First-principles data

compound, system, theory, remark, result
Co(acac)2 adsorbed on α-cristobalite SiO2(101) with 4.9 single silanols per nm², "not dissociated, surface concentration 0.61E14 cm-2", r2SCAN+rVV10, -, net atoms-in-molecules (Bader) charge on the adsorbate 0.08 e; E_vac(after adsorption) − E_vac(before adsorption) -0.65 eV; absolute value of the Hirshfeld magnetic moment on the adsorbate 2.99 Bohr magnetons
SiHBr* on Si-terminated Mo3Si(110), -, rev-vdW-DF2, "some starts fell apart, so it may be short-lived", net QTAIM charge on the adsorbate -0.25 e; adsorption-induced work function change at a coverage of one adsorbate per 1.35 nm² 0.11 eV; highest-frequency harmonic mode of the adsorbate 1512 cm⁻¹
MoF6 adsorbed on H-precovered Mo(110) with 10.7 H atoms per nm², surface cell area 1.12 nm², rev-vdW-DF2, a bond is so stretched that an adsorbate may be little more than its pieces; an adsorbed state may be short-lived; a ligand has nearly left the adsorbed molecule, net QTAIM charge on the adsorbate -1.90 e; adsorption-induced work function shift Δφ 0.91 eV; highest-frequency harmonic mode of the adsorbate 649 cm⁻¹
hexafluoroacetylacetone (enol) adsorbed on β-Si3N4(0001) with 6.0 NH2 and 6.0 NH per nm², "coverage 0.67 per nm², intact", r2SCAN+rVV10, "at best metastable, as a reacted form is lower in r2SCAN+rVV10", net atoms-in-molecules (Bader) charge on the adsorbate -0.48 e; E_vac(after adsorption) − E_vac(before adsorption) 1.56 eV
SiH3SiHSiH3 adsorbed on the Co/Si-terminated CoSi2(110) surface, -, rev-vdW-DF2, "an adsorbate has partly split; some starts fell apart, so it may be short-lived", net QTAIM charge on the adsorbate -0.04 e; adsorption-induced work function change at a coverage of one adsorbate per 1.21 nm² -0.17 eV; highest-frequency harmonic mode of the adsorbate 2126 cm⁻¹
"benzaldehyde adsorbed on Ru(0001), with a full layer of H in fcc hollows", "not dissociated, surface concentration 0.99E14 cm-2", r2SCAN+rVV10, -, net atoms-in-molecules (Bader) charge on the adsorbate -0.01 e; ΔWF on adsorption -0.23 eV
SiC adsorbed on the Al/Ni-terminated NiAl(110) surface, -, rev-vdW-DF2, -, net QTAIM charge on the adsorbate -1.38 e; adsorption-induced work function change at a coverage of one adsorbate per 0.94 nm² 0.00 eV; highest-frequency harmonic mode of the adsorbate 787 cm⁻¹
CH3N(CH2)CH2CH2N(CH3)CH3 adsorbed on the Co/Si-terminated CoSi(100) surface, -, rev-vdW-DF2, -, net QTAIM charge on the adsorbate -0.50 e; adsorption-induced work function change at a coverage of one adsorbate per 1.17 nm² -1.39 eV; highest-frequency harmonic mode of the adsorbate 3039 cm⁻¹
"SiH3Cl(ads) on a-Al2O3, OH site density 7.2 /nm²", "not dissociated, surface concentration 0.90E14 cm-2", r2SCAN+rVV10, "one small patch, and a learned potential made the glass; the surface is metastable, as it has a lower form; a bond of the surface opens", net atoms-in-molecules (Bader) charge on the adsorbate 0.02 e; E_vac(after adsorption) − E_vac(before adsorption) 0.24 eV
Ru/Si-terminated CsCl-structured RuSi(110) with adsorbed cyclo[CH(SiH)CHCHCHCH], -, rev-vdW-DF2, -, net QTAIM charge on the adsorbate 0.02 e; adsorption-induced work function change at a coverage of one adsorbate per 0.97 nm² -0.81 eV; highest-frequency harmonic mode of the adsorbate 3101 cm⁻¹
SiF3 adsorbed on Rh(211), -, rev-vdW-DF2, -, net QTAIM charge on the adsorbate 0.09 e; adsorption-induced work function change at a coverage of one adsorbate per 1.07 nm² 0.59 eV; highest-frequency harmonic mode of the adsorbate 839 cm⁻¹
Ir(CF3C(O)CC(CF3)O)(CO)2 on Ir(211), -, rev-vdW-DF2, "some starts fell apart, so it may be short-lived", net QTAIM charge on the adsorbate -0.84 e; adsorption-induced work function change at a coverage of one adsorbate per 1.82 nm² 0.39 eV; highest-frequency harmonic mode of the adsorbate 2019 cm⁻¹